## WC-type NbN in P-6m2
DFT (PBEsol) results
lattice constant a: 2.935 Å
lattice constant c: 2.857 Å
density: 8.327 g/cm³
mean distance to the nearest neighbour: 2.217 Å
shortest distance between two atoms: 2.217 Å
experiment: a = 2.95 Å (WC type, Nb-rich limit of homogeneity range); NbN (phase not stated): density = 8.47 g/cm³

## SrPbNiWO6 in F-43m
hybrid DFT (HSE06) results
largest spin moment on one atom: 1.739 μB

## In2GaSe2S in Cm
HSE06@PBE results
theoretical band gap: 1.25 eV

## ScInGa2O6 in P-3m1, P incorporated on the O sublattice (PO) (next to 1 Ga and 3 Sc), 1-in-18 replacement
DFT (PBE) results
lattice constant a: 3.360 Å
lattice constant c: 12.72 Å
mean distance from the doped site to its 4 nearest neighbours: 2.537 Å
change in volume per atom: 6.825 %

## Na2CrO4 in Cmcm, neutral Na vacancy (4-fold site), 28-atom cell
DFT (PBE) results
theoretical widest gap near the Fermi level: 2.740 eV
theoretical gap between filled and empty levels: 0.000 eV

## MgCd4Se5 in I-4m2
MACE-MPA-0 (machine-learned potential) results
elastic constant C44: 20.19 GPa

## MgZnSe2 in R3m, (11-20) slab, film thickness 8.1 Å
DFT (PBEsol) results
theoretical band gap: 2.34 eV

## Ge3SSeTe in Cm, Ag incorporated on the Ge sublattice (AgGe) (next to 3 Se and 3 Te), -1.5% biaxial strain in the (11-20) plane, 1/12 doping
DFT (PBE) results
substitution energy: 0.36 eV